DFT results

Calculations on the V5Al3 (100) surface in I4/mmm, No. 139 (3.7 Å thick) with HSE (remark: doubtful: it includes the strain energy of another functional's geometry) yield a γ_surf of 2.21 J/m^2.
Calculations on neutral interstitial Li in CdZn3S3Se in Amm2, No. 38 (32-atom simulation cell, with respect to the elemental phases) with LDA (remark: doubtful: it includes the strain energy of another functional's geometry) yield a ΔEf of 0.18 eV.
Calculations on a Sr atom occupying a K lattice site (site 3 of 3) in K3NaZn2Sn2 in Pm, No. 6 (1 in every 12 substituted) with r²SCAN yield a unit-cell edge length a of 6.523 angstrom, a b of 5.989 angstrom, a c of 6.887 angstrom, an average distance from the dopant site to its 14 nearest neighbors of 3.788 angstrom and a ΔV_atom/V_atom of -1.827 %.
Calculations on the AuZnGe (110) surface in F-43m, No. 216 (8.6 Å thick) with r2SCAN+SOC yield a work function φ of 4.64 eV.
Calculations on MgMoSe4 in P2/c, No. 13 with AM05 yield a calculated bandgap energy of 0.00 eV.
Calculations on NbWSe2Te2 in Cm, No. 8 with r2SCAN+rVV10 yield an electronic DOS in a window of about ±0.4 eV centered on the Fermi energy of 0.569 states/eV per atom.
With HSE, we obtain for the ZrPbO4 (110) surface in I41/a, No. 88 (5.5 Å thick) a valence band maximum below the vacuum level of 6.82 eV.
With LDA, we obtain for a Hg atom occupying an In lattice site in InFeB2O6 in R-3, No. 148 (1 in every 7 substituted) (remark: not the ground state; doubtful: it includes the strain energy of another functional's geometry) a substitution energy E_sub of 4.44 eV.
With WC, we obtain for BPSe4 in I-4, No. 82 an average electron effective mass of 1.17 mₑ.
Calculations on the (10-10) surface of SnGe in P63mc (7.5 Å film, hydrogen-capped) with HSE yield a calculated bandgap energy of 1.32 eV.
Calculations on KRuTeO6 in P312, No. 149 with GGA-PBEsol (remark: not the ground state) yield an electronic DOS in a window of about ±0.2 eV centered on the Fermi energy of 0.359 states/eV per atom, a spin polarisation of the electronic states near the Fermi level of 62.53 %, a Hill-averaged shear modulus GH of 24.93 GPa, a polycrystalline Young's modulus (Hill) of 64.78 GPa, a C11 of 164.1 GPa and a C12 of 87.00 GPa.
With GGA-PBEsol, we obtain for a Bi atom occupying a Ge lattice site in Zn2GeO4 in R-3, No. 148 (1 in every 6 substituted) a substitution energy E_sub of 3.61 eV.
With HSE, we obtain for the Ga4BNP4 (010) surface in Cm, No. 8 (5.4 Å thick) a CBM depth below vacuum of 4.75 eV.
Calculations on Fe13Co3 in P4/mmm with r²SCAN yield an electronic DOS in a window of about ±0.4 eV centered on the Fermi energy of 0.557 states/eV per atom, a spin polarisation of the electronic states near the Fermi level of -49.22 %, a Hill-averaged shear modulus GH of 93.41 GPa, a polycrystalline Young's modulus (Hill) of 241.5 GPa, a C11 of 278.5 GPa and a C12 of 152.2 GPa.
With SOGGA, we obtain for Y2AuAg3 in P4mm, No. 99 an electronic DOS in a window of about ±0.2 eV centered on the Fermi energy of 0.401 states/eV per atom.
With GGA-PBEsol, we obtain for a neutral Te vacancy (site 3 of 7) in W4STe7 in P3m1 (36-atom cell, from the pure elements) (remark: doubtful: it includes the strain energy of another functional's geometry) a ΔEf of 2.51 eV.